{"compound": "(010)-oriented CdZn2Se3 surface", "space_group": "Cc", "system": "slab thickness = 18.4 Å", "method": "HISS", "computed bandgap [eV]": 2.66}
{"compound": "PbCaTe2", "space_group": "P4/mmm", "method": "HSE06", "computed bandgap [eV]": 1.43}